Calculated properties

Ru12Al2Ga [I4/m]
functional: GGA-PBEsol
ΔE$_f$: -0.04 eV atom⁻¹

TaW2SnS8 [Cm], sheet, 1 layer
functional: PET-MAD-S 1.6 (machine-learned potential)
remark: doubtful: it includes the strain energy of another functional's geometry
ΔE$_f$: -0.76 eV atom⁻¹